Calculated properties

When the hafnium–hydrogen complex (Hf_Al–Hᵢ) in sapphire (Al₂O₃) (charge -1, spin 1/2, about C1 symmetry, nucleus: O with 3 Al at 1.83 to 1.88 Å and 1 Hf at 2.07 Å, 2.07 Å from the atom with the most spin) is calculated with r2SCAN on HSE06 geometries (remark: in a test radical the isotropic part was over 25% off the all-electron value), the isotropic ¹⁷O hyperfine coupling a is -6.71 MHz and the axial ¹⁷O hyperfine coupling b (A∥ = a + 2b) is -6.02 MHz.

When magnesium-site zirconium (ZrMg) in MgO (charge +1, spin 1/2, about D4h symmetry, nucleus: O with 1 Zr at 2.10 Å and 5 Mg at 2.13 to 2.17 Å, 2.1 Å from the atom with the most spin, mean of 2 alike) is calculated with DD-PBE0 on HSE06 geometries, the isotropic ¹⁷O hyperfine coupling a is 2.05 MHz, the axial ¹⁷O hyperfine coupling b (A∥ = a + 2b) is -0.65 MHz, the quadrupole coupling eQVzz/h of ¹⁷O is 1.04 MHz and the net spin on the atom (in its Voronoi cell) is 0.003 electrons.

When the fluorine–lithium complex (FO–LiGa) in beta-Ga₂O₃ (C2/m, #12) (charge 0, spin 1/2, on the Ga site with 4 O at a mean 1.84 Å and the O site with 3 Ga at a mean 1.91 Å, about C1 symmetry, nucleus: O with 3 Ga at 1.85 to 1.99 Å, 2.54 Å from the atom with the most spin) is calculated with DD-PBE0 on HSE06 geometries, the isotropic ¹⁷O hyperfine coupling a is -29.1 MHz, the axial ¹⁷O hyperfine coupling b (A∥ = a + 2b) is -19.7 MHz, the quadrupole coupling eQVzz/h of ¹⁷O is 3.79 MHz and the net spin on the atom (in its Voronoi cell) is 0.110 electrons.

When zirconium-site cobalt (CoZr) in monoclinic ZrO₂ (charge -2, spin 3/2, about C1 symmetry, nucleus: O with 2 Zr at 1.97 to 2.09 Å and 1 Co at 2.06 Å, 2.06 Å from the atom with the most spin) is calculated with PBEsol on HSE06 geometries, the isotropic ¹⁷O hyperfine coupling a is -14.3 MHz, the axial ¹⁷O hyperfine coupling b (A∥ = a + 2b) is -3.02 MHz, the quadrupole coupling eQVzz/h of ¹⁷O is 0.73 MHz and the net spin on the atom (in its Voronoi cell) is 0.066 electrons.

When the aluminum–nitrogen complex (AlSn–NO) in rutile SnO₂ (charge -1, spin 1/2, about C2v symmetry, nucleus: O with 3 Sn at 2.04 to 2.09 Å, 2.74 Å from the atom with the most spin) is calculated with DD-PBE0 on HSE06 geometries, the isotropic ¹⁷O hyperfine coupling a is 7.08 MHz, the axial ¹⁷O hyperfine coupling b (A∥ = a + 2b) is -1.06 MHz, the quadrupole coupling eQVzz/h of ¹⁷O is 6.22 MHz and the net spin on the atom (in its Voronoi cell) is -0.002 electrons.

We ran PBEsol on HSE06 geometries on the magnesium–titanium complex (MgHf–TiHf) in ordered Hf₀.₅Zr₀.₅O₂ (Pc, #7) (polar orthorhombic phase, Hf and Zr in alternate (001) planes, charge -1, spin 1/2, about C1 symmetry, nucleus: O with 2 Zr at 2.04 to 2.15 Å and 1 Hf at 2.15 Å, 2.81 Å from the atom with the most spin) (remark: this charge is never the stable one) and found that its isotropic ¹⁷O hyperfine coupling a is -3.67 MHz, its axial ¹⁷O hyperfine coupling b (A∥ = a + 2b) is -5.10 MHz, its quadrupole coupling eQVzz/h of ¹⁷O is 1.92 MHz and its net spin on the atom (in its Voronoi cell) is 0.030 electrons.

We ran DD-PBE0 on HSE06 geometries on the niobium–yttrium complex (NbHf–YHf) in monoclinic HfO₂ (P2₁/c, #14) (charge -1, spin 1/2, about C1 symmetry, nucleus: O with 1 Hf at 2.01 Å, 1 Nb at 2.02 Å and 1 Y at 2.27 Å, 2.02 Å from the atom with the most spin) and found that its isotropic ¹⁷O hyperfine coupling a is 3.20 MHz, its axial ¹⁷O hyperfine coupling b (A∥ = a + 2b) is -4.93 MHz, its quadrupole coupling eQVzz/h of ¹⁷O is -1.90 MHz and its net spin on the atom (in its Voronoi cell) is 0.040 electrons.

We ran DD-PBE0 on HSE06 geometries on Sn on Si's site next to Sn on Si's site in alpha-quartz SiO2 (P3221) (charge -1, spin 1/2, about C1 symmetry, nucleus: O with 1 Si at 1.59 Å and 1 Sn at 1.95 Å, 3.04 Å from the atom with the most spin) (remark: a lower, rearranged state exists) and found that its isotropic ¹⁷O hyperfine coupling a is -17.9 MHz, its axial ¹⁷O hyperfine coupling b (A∥ = a + 2b) is -1.78 MHz, its quadrupole coupling eQVzz/h of ¹⁷O is -5.01 MHz and its net spin on the atom (in its Voronoi cell) is 0.011 electrons.

When the hafnium–vacancy complex (HfGe–VO) in quartz-type GeO₂ (charge +1, spin 1/2, about C1 symmetry, nucleus: O with 2 Ge at 1.74 to 1.77 Å, 1.77 Å from the atom with the most spin) is calculated with HSE06 (remark: this charge is never the stable one), the isotropic ¹⁷O hyperfine coupling a is -83.4 MHz, the axial ¹⁷O hyperfine coupling b (A∥ = a + 2b) is -12.0 MHz, the quadrupole coupling eQVzz/h of ¹⁷O is -7.80 MHz, the field-gradient asymmetry η is 0.46, the net spin on the atom (in its Voronoi cell) is 0.075 electrons and the net s spin on the atom (in its PAW sphere) is 0.010 electrons.

We ran PBEsol on HSE06 geometries on yttrium-site aluminum (AlY) in bixbyite Y₂O₃ (charge -1, spin 1/2, on the Y site with 6 O at a mean 2.28 Å, about C1 symmetry, nucleus: O with 4 Y at 2.22 to 2.31 Å, 4.2 Å from the atom with the most spin) and found that its isotropic ¹⁷O hyperfine coupling a is -15.9 MHz, its axial ¹⁷O hyperfine coupling b (A∥ = a + 2b) is -2.94 MHz, its quadrupole coupling eQVzz/h of ¹⁷O is -0.96 MHz and its net spin on the atom (in its Voronoi cell) is 0.060 electrons.

We ran r2SCAN on HSE06 geometries on the nitrogen–yttrium complex (NO–YHf) in zircon-type HfSiO₄ (charge 0, spin 1, about Cs symmetry, nucleus: O with 1 Si at 1.63 Å and 2 Hf at 2.13 to 2.29 Å, 2.59 Å from the atom with the most spin, mean of 2 alike) (remark: in a test radical the isotropic part was over 25% off the all-electron value) and found that its isotropic ¹⁷O hyperfine coupling a is -10.5 MHz and its axial ¹⁷O hyperfine coupling b (A∥ = a + 2b) is -6.80 MHz.

We ran HSE06 on the hafnium–vacancy complex (HfIn–VIn) in bixbyite In₂O₃ (charge -1, spin 1/2, on the In site with 6 O at a mean 2.18 Å and the In site with 6 O at a mean 2.19 Å, about C1 symmetry, nucleus: O with 3 In at 2.16 to 2.30 Å, with the most spin) (remark: this charge is never the stable one) and found that its isotropic ¹⁷O hyperfine coupling a is -44.6 MHz, its axial ¹⁷O hyperfine coupling b (A∥ = a + 2b) is -129 MHz, its quadrupole coupling eQVzz/h of ¹⁷O is -14.2 MHz, its field-gradient asymmetry η is 0.18, its net spin on the atom (in its Voronoi cell) is 0.890 electrons and its net s spin on the atom (in its PAW sphere) is 0.012 electrons.

When Tc replacing Zn in wurtzite ZnO (charge +3, spin 1, about C3v symmetry, nucleus: O with 1 Tc at 1.83 Å and 3 Zn at 2.13 to 2.24 Å, 1.83 Å from the atom with the most spin, mean of 3 alike) is calculated with PBEsol on HSE06 geometries, the isotropic ¹⁷O hyperfine coupling a is -1.59 MHz, the axial ¹⁷O hyperfine coupling b (A∥ = a + 2b) is -8.38 MHz, the quadrupole coupling eQVzz/h of ¹⁷O is 3.55 MHz and the net spin on the atom (in its Voronoi cell) is 0.102 electrons.

When titanium-site molybdenum (MoTi) in rutile TiO₂ (P4₂/mnm, #136) (charge -1, spin 3/2, about D2h symmetry, nucleus: O with 2 Ti at 1.91 Å and 1 Mo at 2.05 Å, 2.05 Å from the atom with the most spin, mean of 2 alike) is calculated with PBEsol on HSE06 geometries, the isotropic ¹⁷O hyperfine coupling a is 3.16 MHz, the axial ¹⁷O hyperfine coupling b (A∥ = a + 2b) is -0.82 MHz, the quadrupole coupling eQVzz/h of ¹⁷O is -1.54 MHz and the net spin on the atom (in its Voronoi cell) is 0.049 electrons.